PBE predicts that hexagonal Co3HfC2 in P6/mmm, no. 191 (remark: without LO-TO splitting) has a maximum zone-center phonon frequency (no LO-TO splitting) of 614 cm^-1.
LDA predicts that tetragonal InAlSb2 in P-4m2, no. 115 (under uniaxial strain of +0.75% in the [001] direction) (remark: without LO-TO splitting) has a maximum zone-center phonon frequency (no LO-TO splitting) of 313 cm^-1.